| Crystal | Symmetry | System | Theory | Remark | Result |
|---|---|---|---|---|---|
| a Ga dangling bond (backed by three N) with added H near the interface of Si3N4 on the polar faces of GaN | - | 0.6 Å into the GaN from interface 1, the Ga face, (0001), of GaN against Si3N4 | r2SCAN meta-GGA | one site in one model; the defect moves or rebonds away from this site; a lower structure may be missing; not checked against measurements | binding energy relative to an isolated H atom with the Fermi level at the conduction band minimum of GaN (positive = bound) 2.80 eV |
| TiN(111)–orthorhombic Hf0.5Zr0.5O2–TiN(111) sandwich structure with its oxygen content raised by 5.6 atoms/nm² | - | O atom (bonded to 2 Hf at 2.02 to 2.15 Å and 1 Zr at 2.03 Å; 3.1 Å from the defect's centre; 4.2 Å into the orthorhombic Hf0.5Zr0.5O2 from the electrode's outer plane that the polarization points away from) at Si on Zr's site (3.2 Å into the orthorhombic Hf0.5Zr0.5O2 from the electrode's outer plane that the polarization points away from) in a stack | r2SCAN meta-GGA | one small model of the interface; the oxide has a head-to-head domain wall | O Bader charge (ground state) -1.30 e; increase in electron population on the core-hole atom from states within about 1 eV of the Fermi energy 0.00 |
| In-Ga-Zn oxide (amorphous, 3:2:1 metal atomic ratio) | - | In atom (neighbours O at 2.08, 2.11, 2.13 and 2.18 Å; H at 1.84 Å; nearest metal Zn at 3.27 Å; 1.84 Å from the defect) at an O vacancy holding one H (charge -1; as H on metal; the missing O was bonded to 4 In; nearest metals In at 1.9 Å, In at 2.1 Å, In at 2.4 Å, In at 2.9 Å and Ga at 3.5 Å) | r2SCAN meta-GGA | not checked against measurements; a learned potential made the glass; it may ionize in a larger cell; metals trap two of the electrons, and in HSE06 such forms are almost never as stable as charge +1; without the cell's charged background, about 0.2 eV higher per unit of positive charge; with the core hole its sign may differ | initial-state In 1s core-level binding energy shift relative to the In average in the defect-free film 0.04 eV; In 1s binding energy shift without final-state effects, relative to the same atom in the absence of the defect 0.17 eV |
| amorphous In-Zn oxide (In:Zn = 1:5) | - | O atom (bonded to 1 In and 2 Zn; 2.54 Å from the defect) at interstitial H (charge -1; as H on metal; nearest metals In at 1.8 Å, Zn at 1.8 Å, Zn at 2.8 Å, Zn at 2.9 Å and Zn at 3.0 Å) | r2SCAN meta-GGA | not checked against measurements; a learned potential made the glass; usually not the lowest form at this charge; without the cell's charged background, about 0.2 eV higher per unit of positive charge; with the core hole its sign may differ | initial-state O 1s core-level binding energy shift relative to the O average in the defect-free film -0.71 eV; O 1s binding energy shift without final-state effects, relative to the same atom in the absence of the defect -0.29 eV |
| neutral complex [Mo(C6H5O7)(H2O)3] in water | - | octahedral, quartet, ligand bound by 1 alcohol O and 2 carboxyl O, protonated at carboxyl O; ligand, in any protonation state: citrate | ωB97M-V/SMD//B3LYP-D4 with no outer waters | - | q_IAO(Mo) 1.46 e; IAO group charge of cit -2.00 e; mean q_IAO per H₂O ligand 0.18 e; most positive IAO partial charge among the hydrogen atoms 0.445 e; electron spin population at the molybdenum centre 2.83 |
| amorphous indium-zinc oxide (2:1 In:Zn) | - | O atom (bonded to 2 In and 2 Zn at 2.00 to 2.23 Å), undefected host, quenched structure no. 3 | r2SCAN meta-GGA | such values missed their lab check; a learned potential made the glass; the sign means little, as η is near 1 | ¹⁷O C_Q -1.29 MHz; asymmetry ηQ of the quadrupole coupling tensor 0.94 |
| thermal ALD of TiSi2 on Si-terminated C49-TiSi2(021) (axes a < c < b) from Ti(CH3CH(CH3)O)4, then SiHCl3, then H2 | - | doses: 10 Pa for 2 s then 100 Pa for 10 s then 100 Pa for 10 s, with 5 s purges | a mean-field microkinetic model on rev-vdW-DF2 (worse than guessing on published processes) | this model missed its lab check; growth from the precursor alone may be false; the model has no sink for the precursor's carbon, so any that stays limits growth; some by-products' volatility is assumed; etching, with solid SiC favoured; that may be false, as this functional puts deposition too far uphill | net Si GPC at 300 °C -0.34 atoms/nm²; net Ti GPC at 300 °C -0.17 atoms/nm² |
| α-Al2O3 | R-3c | Ga on Al's site next to Si on Al's site, in its lowest form at each charge | HSE06 hybrid DFT | not checked against measurements | relaxation volume in charge state +1 with the Fermi level at the valence band maximum 0.3 Å3; defect relaxation volume in charge state +1 at EF = E_CBM 8.6 Å3; dE_f/dε_∥ ((001) biaxial strain, tension positive, charge state +1, EF = E_VBM) 72 meV/%; strain derivative of the defect formation energy for uniaxial stress along [100] (tensile strain positive), charge state +1, EF at the VBM, minimum over defect orientations 22 meV/%; upper limit over orientations of the formation energy vs. tensile strain slope, uniaxial stress along [100], charge +1, Fermi energy at the valence band edge 29 meV/% |
| MoCp2Cl2 adsorbed on Mo(110) precovered with 9.1 CO per nm² | - | periodic surface cell of 1.75 square nanometres | rev-vdW-DF2 | an adsorbed state may be short-lived | q_Bader(ads) 0.15 e; Δφ on adsorption -1.88 eV; top harmonic vibrational frequency of the adsorbed species 3205 cm^-1 |
| gaseous Cu(O2CH)2 | - | name: bis(formato)copper | G0W0@ωB97X-D3(BJ)//ωB97X-D3(BJ) | not checked against measurements | BE of occupied level 19 (levels counted from the highest, degeneracies grouped) 16.3 eV; BE of occupied level 20 (levels counted from the highest, degeneracies grouped) 16.6 eV; BE of occupied level 21 (levels counted from the highest, degeneracies grouped) 16.8 eV; BE of occupied level 22 (levels counted from the highest, degeneracies grouped) 17.3 eV; BE of occupied level 23 (levels counted from the highest, degeneracies grouped) 17.4 eV; BE of occupied level 24 (levels counted from the highest, degeneracies grouped) 17.7 eV |
| reaction of adsorbed ZrI4 with adsorbed AlCl2 to adsorbed AlCl2I and adsorbed ZrI3 on Al-terminated D0₂₃-ZrAl3(110) | - | - | RPBE//rev-vdW-DF2 | this method puts whole depositions too far uphill | reaction energy at infinite separation of the adsorbed species 0.10 eV |
| monoclinic zirconia | #14 | complex formed by a vacancy on the O sublattice and Ga incorporated on the Zr sublattice (V_O–Ga_Zr), charge -2, spin 1/2, on the O site with 3 Zr at a mean 2.09 Å, about C1 symmetry, nucleus: Zr with 6 O at 2.11 to 2.26 Å, with the most spin | DD-PBE0 on HSE06 geometries | hardly checked against measurements for such a metal; much of the isotropic part may be the PAW potential's error; the isotropic part is numerically unsure by about 3 MHz; the orbital term is left out, and may be large; the isotropic part lacks core polarization | a_iso(⁹¹Zr) 66.3 MHz |